Computed values

formula	case	method	remark	E<sub>TS</sub> − E<sub>IS</sub>, with the reactants adsorbed separately as the initial state [eV]
surface reaction WCl<sub>5</sub>(ads) + Al(ads) → WCl<sub>4</sub>(ads) + AlCl(ads) on W(110)	-	r2SCAN+rVV10//rev-vdW-DF2	the same calculation in rev-vdW-DF2 missed its lab check; only an estimate, as no saddle converged	0.18
reaction CoH(tmeda)Cl* + H* → Co(tmeda)Cl* + H2* on Al/Co-terminated CoAl(110)	tmeda: tetramethylethylenediamine	RPBE//rev-vdW-DF2	the program warned about an electronic state	1.68
reaction of AlI* with H* forming Al* and HI* on Al/Ir-terminated IrAl(110)	-	rev-vdW-DF2	this method missed its lab check; probably too high; only an estimate, as no saddle converged	2.50
surface reaction NH<sub>2</sub>(ads) + O(ads) → NH(ads) + OH(ads) on Rh(111)	-	rev-vdW-DF2	this method missed its lab check	1.23
the reaction MoCp(CO)2(NO)* + O* → MoCp(CO)(NO)* + CO2* on Mo(110)	-	rev-vdW-DF2	this method missed its lab check; only an estimate, as no saddle converged	2.23
surface reaction of acac ligands with adsorbed HCOOH to adsorbed Hacac and HCOO on Ru(0001)	Hacac: acetylacetone (enol), acac: acetylacetonate	RPBE//rev-vdW-DF2	-	0.43
Ni(CH<sub>2</sub>CHCH<sub>2</sub>)* + H* → Ni* + CH<sub>3</sub>CHCH<sub>2</sub>* over the Al/Ni-terminated NiAl (110) surface	-	rev-vdW-DF2	this method missed its lab check; the saddle is only one stage's, and another may be higher; DFT didn't follow the whole path	1.09
MoO(OH)Cl<sub>2</sub>(a) + H(a) → MoOCl<sub>2</sub>(a) + H<sub>2</sub>O(a) reaction on the Si-terminated (10-11) slab of hexagonal MoSi<sub>2</sub>	-	optB88-vdW//rev-vdW-DF2	the same calculation in rev-vdW-DF2 missed its lab check	1.70
reaction Ir(acac)* + O* → Ir* + CH3C(O)2CHC(CH3)O* on Ir(211)	acac: acetylacetonate	RPBE//rev-vdW-DF2	the barrier may be too low, as DFT didn't follow the whole path; only an estimate, as no saddle converged	1.61
reaction Ti(N(CH3)2)2(NH2)* + H* → Ti(N(CH3)2)(NH2)* + HN(CH3)2* on N/Ti-terminated TiN(100)	-	optB88-vdW//rev-vdW-DF2	the same calculation in rev-vdW-DF2 missed its lab check; the saddle is only one stage's, and another may be higher; DFT didn't follow the whole path	1.43
the reaction H2* + F* → HF* + H* on Al-terminated RuAl(100)	-	RPBE//rev-vdW-DF2	the top lies below the separated reactants or products	1.51
reaction Co(acac)* + H* → Co* + Hacac* on Co(0001)	Hacac: acetylacetone (enol), acac: acetylacetonate	optB88-vdW//rev-vdW-DF2	the same calculation in rev-vdW-DF2 missed its lab check; only an estimate, as no saddle converged	1.31
step NbBr<sub>5</sub>* + H* → NbBr<sub>4</sub>* + HBr* on NbSi<sub>2</sub>(10-12) with Si termination	-	r2SCAN+rVV10//rev-vdW-DF2	the same calculation in rev-vdW-DF2 missed its lab check; a lower path, on which other bonds change too, may exist; probably too high; only an estimate, as no saddle converged; further bonds break past the saddle	1.63
IrF6* + SiI3* → IrF5* + SiFI3* on the Si-terminated IrSi(011) surface (b < a < c)	-	RPBE//rev-vdW-DF2	only an estimate, as no saddle converged	3.15
surface reaction CH<sub>3</sub>CHC(O)CHCHCHCH(ads) + O(ads) → CH<sub>2</sub>CHC(O)CHCHCHCH(ads) + OH(ads) on Ni(111)	-	r2SCAN+rVV10//rev-vdW-DF2	the same calculation in rev-vdW-DF2 missed its lab check; close to its periodic image, so may depend on the cell's size	1.16
reaction Sc(CH3)Cp2* + H* → ScCp2* + CH4* on Al/Sc-terminated Al3Sc(111)	-	RPBE//rev-vdW-DF2	the barrier may be far too high, as the path may not begin at the reactant's lowest pose	0.86